Computed values

crystal; space group; system; theory; result
rhombohedral PaHfC2; R-3m; -; DFT-r2SCAN; V/N 14.5 A^3/atom
orthorhombic BaNi2P4 (110) surface; Immm; no spin; DFT-r2SCAN; surface energy per unit area 0.68 J/m²
Cu3Cd2Al3Te6Se2; P2; -; DFT-r2SCAN; clamped-ion permittivity ε∞ computed with the r2SCAN functional 8.11
Cs5RbPtTe2; Pm; -; DFT-HSE06; calculated band gap 2.77 eV
orthorhombic Ac3Cu4Si4 (015) surface; Immm; -; DFT-r2SCAN; work function φ 3.63 eV
rhombohedral CaCdIn(OH)S3; R-3m; against: water; DD-RSH-CAM; calculated DD-RSH-CAM band gap 2.60 eV
monoclinic ScHf7TiN11; Cm; -; DFT-PBEsol; B0 239 GPa
hexagonal KW2N3; P-6m2; -; a learned potential, on slabs that it relaxed and DFT didn't; "fractional contribution of the dominant facet family to the Wulff surface area, using MLFF-relaxed rather than DFT-relaxed slabs 48 %; elongation of the equilibrium crystal shape from slabs relaxed with a machine-learned potential rather than DFT 1; equilibrium morphology sphericity (slabs optimised by ML potential, not by DFT) 0.85"